Tl2PbCr2O8 [R-3m] was studied in r2SCAN meta-GGA, where its electrons per atom (filled shells, Pb 6p) equals 0.7, its band centre from the valence band top (filled shells, Pb 6p) equals -3.51 eV, its electrons per atom (filled shells, Cr 3d) equals 3.9, its band centre from the valence band top (filled shells, Cr 3d) equals -3.91 eV, its electrons per atom (filled shells, O 2p) equals 4.7 and its band centre from the valence band top (filled shells, O 2p) equals -2.42 eV. AuCs$_2$I$_4$ [P4/mmm] was studied in r²SCAN+rVV10 shifted to the HSE06 gap, where its computed onset above band gap equals 0.14 eV, its onset of direct absorption at 10 per μm equals 1.04 eV, its direct absorption at 589 nm equals 0.011 per μm and its efficiency of an ideal solar cell 0.5 μm thick by direct absorption equals 17.0 %.